DFT results

Calculations on the reaction Hf(MeCp)2Me2 → Hf(MeCp)2Me* + Me* (Hf(MeCp)2Me2 = dimethylbis(methylcyclopentadienyl)hafnium) on bare TiN(100) slab (A = 1.78 nm² per cell) with optB88-vdW//r²SCAN+rVV10 (remark: not checked against measurements) yield an annealed-surface reaction energy, separated reactants to adsorbed products of -0.79 eV.

Calculations on the reaction Hf(NMe2)4 → HfC8H24N4(H2)* (in which the surface's O-H bond parts, with what it took from the surface in brackets; Hf(NMe2)4 = tetrakis(dimethylamido)hafnium) at a full inhibitor layer of butylphosphonic acid (bound by BuPO3H2 + OH* → PC4H10O3* + H2O; 1.4 per nm²) on amorphous WO$_3$ slab with a surface OH density of 4.1 per nm², modeling the native oxide on tungsten (A = 1.46 nm² per cell) with rev-vdW-DF2//r²SCAN+rVV10 (remark: not checked against measurements; one patch of a glass that a learned potential made) yield a reaction energy with the products still adsorbed, referenced to the separated reactants of -3.24 eV.

Calculations on the reaction O-H* + Hf(NMe2)4 → O-Hf(NMe2)3* + HNMe2 (Hf(NMe2)4 = tetrakis(dimethylamido)hafnium) at a full inhibitor layer of bis(dimethylamino)dimethylsilane (bound by SiMe2(NMe2)2 + H* → SiC4H12N* + C2H7N; 1.9 per nm²) on native-oxide model for ruthenium consisting of a disordered RuO$_2$ layer on Ru(0001) with 3.8 OH per square nanometre (A = 1.57 nm² per cell) with r²SCAN+rVV10 (remark: not checked against measurements; one patch of a glass that a learned potential made) yield a reaction energy with the products still adsorbed, referenced to the separated reactants of -1.41 eV and an energy of the separated products relative to the separated reactants of -1.89 eV.

With optB88-vdW//r²SCAN+rVV10, we obtain for the reaction O-H* + MoOCl4 → O-MoOCl3* + HCl on hydroxylated monoclinic HfO2(-111), with 2.3 terminal OH and 2.3 bridging OH per nm² (1.31 nm² cell) (remark: not checked against measurements) an energy of the separated products relative to the separated reactants of -0.94 eV.

Calculations on the reaction Cl* + PH2(tBu) → PH(tBu)* + HCl (PH2(tBu) = (tert-butyl)phosphine) on Cl-terminated Si$_{0.5}$Ge$_{0.5}$(100)-(2×1) (one Cl per dimer atom) (A = 1.22 nm² per cell) with HSE06-D3(BJ)//r²SCAN+rVV10 (remark: not checked against measurements; one random arrangement of the alloy; the gaseous product is hardly bound there) yield a reaction energy with the products still adsorbed, referenced to the separated reactants of 0.24 eV.

Calculations on the reaction Hf(NMe2)4 → HfC6H18N3* + C2H5N* + H* (in which further bonds part too; Hf(NMe2)4 = tetrakis(dimethylamido)hafnium) on bare Ta(110) slab (A = 1.23 nm² per cell) with optB88-vdW//r²SCAN+rVV10 (remark: not checked against measurements) yield a reaction energy with the products still adsorbed, referenced to the separated reactants of -4.44 eV.

Calculations on the reaction MoO2Cl2 → MoOCl2* + O* at a full inhibitor layer of butanethiol (bound by BuSH → C4H9S* + ½ H2; 6.1 per nm²) on bare W(110) (1.48 nm² cell) with rev-vdW-DF2//r²SCAN+rVV10 (remark: not checked against measurements; the inhibitors move aside, over an unknown barrier) yield a reaction energy with the products still adsorbed, referenced to the separated reactants of -2.66 eV.

With rev-vdW-DF2//r²SCAN+rVV10, we obtain for the reaction MoO2Cl2 → MoO2Cl* + Cl* at a full inhibitor layer of aniline (bound by aniline → C6H6N* + ½ H2; 3.9 per nm²) on Mo(110) with a (2×1) overlayer of 0.5 ML O in threefold hollow sites (A = 1.82 nm² per cell) (remark: not checked against measurements; the inhibitors move aside, over an unknown barrier) a reaction energy with the products still adsorbed, referenced to the separated reactants of 0.33 eV.

Calculations on the reaction Hf(OiPr)4 → Hf(OiPr)3* + OiPr* (Hf(OiPr)4 = tetraisopropoxohafnium) on bare Pt(111) slab (A = 1.67 nm² per cell) with RPBE//r²SCAN+rVV10 (remark: not checked against measurements; its electronic state is in doubt) yield a reaction energy with the products still adsorbed, referenced to the separated reactants of 1.72 eV.

Calculations on the reaction MoO2(acac)2 → MoO2(acac)* + acac* (opening one of the surface's Si-Si bonds; MoO2(acac)2 = bis(acetylacetonato)dioxomolybdenum) on dimerized Si(100)-(2×1) surface saturated with one H atom per dimer atom (A = 2.36 nm² per cell) with optB88-vdW//r²SCAN+rVV10 (remark: not checked against measurements) yield a reaction energy with the products still adsorbed, referenced to the separated reactants of -0.45 eV.

Calculations on the reaction O-H* + Ru(EtCp)2 → O-Ru(EtCp)* + EtCpH (Ru(EtCp)2 = bis(ethylcyclopentadienyl)ruthenium) at a full inhibitor layer of ethanol (bound by EtOH + OH* → C2H5O* + H2O; 3.4 per nm²), less one molecule per cell, on amorphous MoO3 with 4.1 OH per nm² (a model of molybdenum's native oxide) (1.46 nm² cell) with r²SCAN+rVV10 (remark: not checked against measurements; one patch of a glass that a learned potential made) yield a reaction energy with the products still adsorbed, referenced to the separated reactants of -0.88 eV.

Calculations on the reaction N-H* + Hf(OtBu)4 → N-Hf(OtBu)3* + tBuOH (Hf(OtBu)4 = tetrakis(tert-butoxo)hafnium) on amorphous Si$_2$N$_2$O slab bearing NH$_2$ (1.7 nm⁻²), OH (3.4 nm⁻²) and NH (3.4 nm⁻²) (A = 1.18 nm² per cell) with optB88-vdW//r²SCAN+rVV10 (remark: not checked against measurements; its edge-sharing tetrahedra may be unusually reactive; one patch of a glass that a learned potential made; the slab has a lower form) yield a reaction energy with the products still adsorbed, referenced to the separated reactants of -1.39 eV, an energy of the separated products relative to the separated reactants of -0.30 eV, a reaction energy between isolated reactants and isolated products, surface annealed of -0.48 eV and a desorption energy of the gaseous by-product of 1.09 eV.

Calculations on the reaction MoF6 → MoF5(Cl)* + F* (in which the surface's Si-Cl bond parts, with what it took from the surface in brackets) on (0001) surface of β-Si$_3$N$_4$ bearing 6.0 chlorine atoms and 6.0 NH groups per square nanometer (A = 1.50 nm² per cell) with optB88-vdW//r²SCAN+rVV10 (remark: not checked against measurements; a product has no bond to the surface, and might desorb) yield a reaction energy with the products still adsorbed, referenced to the separated reactants of -0.78 eV.

With HSE06-D3(BJ)//r²SCAN+rVV10, we obtain for the reaction MoH2(C5H5)* + H2 → MoH3(C5H5)* + H* (with that H on an atom that held the fragment) on hydroxylated monoclinic ZrO2(-111), with 4.5 bridging OH per nm², carrying the product of O-H* + MoCp2H2 → O-MoH2(C5H5)* + CpH (A = 1.33 nm² per cell) (remark: not checked against measurements) a reaction energy with the products still adsorbed, referenced to the separated reactants of -0.85 eV.

With r²SCAN+rVV10, we obtain for the reaction [C6H5N]H* + Hf(NMe2)4 → [C6H5N]Hf(NMe2)3* + HNMe2 (Hf(NMe2)4 = tetrakis(dimethylamido)hafnium) at a full inhibitor layer of aniline (bound by aniline → C6H6N* + H*; 2.7 per nm²) on bare NiSi(010) surface, indexed in Pnma with b as the shortest axis (A = 1.13 nm² per cell) (remark: not checked against measurements; other bonds change too; the slab has a lower form) a reaction energy with the products still adsorbed, referenced to the separated reactants of -0.69 eV and an energy of the separated products relative to the separated reactants of 0.17 eV.

With rev-vdW-DF2//r²SCAN+rVV10, we obtain for the reaction MoOCl4 → MoCl4* + O* on distorted bare cubic TaN(100) surface (A = 1.54 nm² per cell) (remark: not checked against measurements; a structure isn't fully relaxed; its electronic state is in doubt; the ideal slab's distortion is peculiar to this cell) an annealed-surface reaction energy, separated reactants to adsorbed products of -6.48 eV.

With optB88-vdW//r²SCAN+rVV10, we obtain for the reaction Ru(EtCp)2 → C14H17Ru* + H* (by C-H scission, on the surface's metal atoms; Ru(EtCp)2 = bis(ethylcyclopentadienyl)ruthenium) on bare tetragonal W2N(001), of the β-Mo2N type (1.46 nm² cell) (remark: not checked against measurements; its electronic state is in doubt; the slab has a lower form) an annealed-surface reaction energy, separated reactants to adsorbed products of -4.06 eV.

With rev-vdW-DF2//r²SCAN+rVV10, we obtain for the reaction RuO4 → RuO2* + O* + O* on bare TiC(100) slab (A = 1.21 nm² per cell) (remark: not checked against measurements; the path was followed in a higher electronic state) a reaction energy with the products still adsorbed, referenced to the separated reactants of -5.21 eV.

With optB88-vdW//r²SCAN+rVV10, we obtain for the reaction [C4H9S]* + MoCl5 → Cl* + [C4H9S]MoCl4 at a full inhibitor layer of butanethiol (bound by BuSH + OH* → C4H9S* + H2O; 5.8 per nm²) on hydroxylated hexagonal La$_2$O$_3$(0001) (10.0 OH/nm²) (A = 1.20 nm² per cell) (remark: not checked against measurements; other bonds change too; the slab has a lower form; the surface has many forms, and lower ones may exist) a reaction energy with the products still adsorbed, referenced to the separated reactants of -1.71 eV and an energy of the separated products relative to the separated reactants of -0.72 eV.

With optB88-vdW//r²SCAN+rVV10, we obtain for the reaction [C6H6N]* + Hf(NMe2)4 → NMe2* + [C6H6N]Hf(NMe2)3 (Hf(NMe2)4 = tetrakis(dimethylamido)hafnium) at a full inhibitor layer of aniline (bound by aniline + OH* → C6H6N* + H2O; 4.9 per nm²), less one molecule per cell, on OH-terminated wurtzite ZnO(0001) with a bridging hydroxyl density of 5.6 nm⁻² (A = 1.44 nm² per cell) (remark: not checked against measurements; a surface atom is drawn up, over an unknown barrier; in the adsorbed product the ligand only bridges to the surface; other bonds change too; the polar slab has an unscreened field) a reaction energy with the products still adsorbed, referenced to the separated reactants of 1.15 eV.

With rev-vdW-DF2//r²SCAN+rVV10, we obtain for the reaction MoOCl4 → MoCl4* + O* on bare NiAl(110) slab (A = 0.92 nm² per cell) (remark: not checked against measurements) a reaction energy with the products still adsorbed, referenced to the separated reactants of -2.93 eV.

With optB88-vdW//r²SCAN+rVV10, we obtain for the reaction MoOF3* + H2 → MoHOF2* + HF on wurtzite CoO(0001) with 5.7 bridging OH per nm² (a model of cobalt's native oxide), carrying the product of MoOF4 → MoOF3* + F* (A = 1.40 nm² per cell) (remark: not checked against measurements; its electronic state is in doubt; the precursor's own reaction is doubtful; this method nearly closes the oxide's gap) a reaction energy with the products still adsorbed, referenced to the separated reactants of 1.14 eV and a desorption energy of the gaseous by-product of 0.43 eV.

Calculations on the reaction O-[C3H9Si]* + Si(NCO)4 → O-Si(NCO)3* + [C3H9Si]NCO at a full inhibitor layer of (dimethylamino)trimethylsilane (bound by SiMe3(NMe2) + H* → SiC3H9* + C2H7N; 2.8 per nm²) on amorphous SiO$_2$ with 4.1 OH/nm² (A = 1.45 nm² per cell) with HSE06-D3(BJ)//r²SCAN+rVV10 (remark: not checked against measurements; one patch of a glass that a learned potential made; the slab has a lower form) yield a reaction energy with the products still adsorbed, referenced to the separated reactants of -0.64 eV.

Calculations on the reaction [C2H3O2]* + CoCp(CO)2 → [C2H3O2]Co(C5H5)(CO)* + CO (CoCp(CO)2 = dicarbonyl(cyclopentadienyl)cobalt) at a full inhibitor layer of acetic acid (bound by AcOH → C2H3O2* + ½ H2; 7.6 per nm²) on bare Ru(0001) slab (A = 1.57 nm² per cell) with r²SCAN+rVV10 (remark: not checked against measurements) yield a reaction energy with the products still adsorbed, referenced to the separated reactants of 1.69 eV and an energy of the separated products relative to the separated reactants of 1.79 eV.

Calculations on the reaction Ru(chd)(CO)2* + H2 → Ru(chd)(CO)2(H2) (which leaves the surface) on amorphous Ta$_2$O$_5$ with 4.7 OH per nm² on which Ru(chd)(CO)$_3$ has adsorbed as Ru(chd)(CO)$_2$* with release of CO (A = 1.27 nm² per cell) with ωB97M-V//r²SCAN+rVV10 (remark: not checked against measurements; one patch of a glass that a learned potential made; the precursor's own reaction is doubtful; the slab has a lower form) yield a reaction energy with the products still adsorbed, referenced to the separated reactants of -0.30 eV, an energy of the separated products relative to the separated reactants of 0.70 eV and a desorption energy of the gaseous by-product of 1.00 eV.

With HSE06-D3(BJ)//r²SCAN+rVV10, we obtain for the reaction O-H* + MoO2Cl2 → O-MoO2Cl* + HCl on hydroxylated rutile-type SnO$_2$(110) with 4.7 μ1-OH and 4.7 μ2-OH per nm² (A = 1.29 nm² per cell) (remark: not checked against measurements; sensitive to the slab's thickness) a reaction energy with the products still adsorbed, referenced to the separated reactants of -0.74 eV, an energy of the separated products relative to the separated reactants of -0.50 eV and a desorption energy of the gaseous by-product of 0.24 eV.

Calculations on the reaction [C5H7O2]* + HfCp(OMe)3 → OMe* + [C5H7O2]Hf(C5H5)(OMe)2* (HfCp(OMe)3 = (cyclopentadienyl)trimethoxohafnium) at a full inhibitor layer of acetylacetone (enol) (bound by Hacac → C5H7O2* + ½ H2; 2.7 per nm²) on bare Cu(111) slab (A = 1.48 nm² per cell) with r²SCAN+rVV10 (remark: not checked against measurements; a product has no bond to the surface, and might desorb) yield a reaction energy with the products still adsorbed, referenced to the separated reactants of -0.91 eV.

Calculations on the reaction C6H6N* + H2 → aniline + H* at a full inhibitor layer of aniline (bound by aniline → C6H6N* + H*; 4.5 per nm²) on clean C54-TiSi$_2$(001) (A = 1.57 nm² per cell) with optB88-vdW//r²SCAN+rVV10 (remark: r2SCAN+rVV10 missed its lab check on layers' densities and losses; other bonds change too; the slab has a lower form) yield a reaction energy with the products still adsorbed, referenced to the separated reactants of -0.20 eV, an energy of the separated products relative to the separated reactants of 1.65 eV and a desorption energy of the gaseous by-product of 1.85 eV.

With optB88-vdW//r²SCAN+rVV10, we obtain for the reaction MoCl5 → MoCl4* + Cl* at a full inhibitor layer of (dimethylamino)trimethylsilane (bound by SiMe3(NMe2) → SiC5H14N* + H*; 2.7 per nm²), less one molecule per cell, on clean CoSi$_2$(111) whose top three atomic planes are Si, Co and Si, in that order (A = 1.10 nm² per cell) (remark: not checked against measurements) a reaction energy with the products still adsorbed, referenced to the separated reactants of -2.33 eV.

With HSE06-D3(BJ)//r²SCAN+rVV10, we obtain for the reaction MoO2(acac)* + H2 → MoHO2* + Hacac on amorphous TiO$_2$ with adsorbed O-MoO$_2$(acac)* (OH density 4.1 per nm²) from the reaction of MoO$_2$(acac)2 with O-H* that releases acetylacetone (A = 1.46 nm² per cell) (remark: not checked against measurements; one patch of a glass that a learned potential made; the precursor's own reaction is doubtful) a reaction energy with the products still adsorbed, referenced to the separated reactants of 0.46 eV, an energy of the separated products relative to the separated reactants of 1.88 eV and a desorption energy of the gaseous by-product of 1.41 eV.

Calculations on the reaction [C6H6N]* + ZnEt2 → Et* + [C6H6N]ZnEt (ZnEt2 = diethylzinc) at a full inhibitor layer of aniline (bound by aniline + OH* → C6H6N* + H2O; 4.5 per nm²) on amorphous Al$_2$O$_3$ with 7.2 OH/nm² (A = 1.11 nm² per cell) with HSE06-D3(BJ)//r²SCAN+rVV10 (remark: not checked against measurements; one patch of a glass that a learned potential made; the slab has a lower form) yield a reaction energy with the products still adsorbed, referenced to the separated reactants of 1.97 eV and an energy of the separated products relative to the separated reactants of 0.70 eV.